{"formula": "dehydrated a-SiO2 (1.4 free OH nm⁻², strained and exposed Si)", "case": "reaction O-H* + Ru(tmm)(CO)3 → O-Ru(CO)3(tmm·H)* (Ru(tmm)(CO)3 = tricarbonyl(trimethylenemethane)ruthenium) at a full inhibitor layer of aniline (bound by aniline → C6H6N* + H*; 1.4 per nm²), less one molecule per cell,, surface cell area 1.45 nm², p = 10 Pa", "xc": "transition-state theory on ωB97M-V//r2SCAN+rVV10", "remark": "not checked against measurements; one patch of a glass that a learned potential made; the slab has a lower form; with estimated vibrations", "Arrhenius activation energy referenced to the adsorbed state at 250 °C [eV]": 1.24, "log10 of the first-order rate constant for reaction of the adsorbed species, in s⁻¹, at 250 °C": 0.6, "log10 k_r (reverse reaction, k_r in s⁻¹) at 250 °C": -1.9, "log10 of the forward rate per site in s⁻¹ at 250 °C, ignoring the reverse reaction": -7.0}